* Ga6P5As (Cm): PBEsol (remark: doubtful) CBM effective mass 0.32 m0
* ordered Cd$_{0.75}$Zn$_{0.25}$Te$_{0.25}$S$_{0.25}$Se$_{0.5}$ (Pm), 3 + 3 superlattice: PBEsol volume per atom 27 Å^3/atom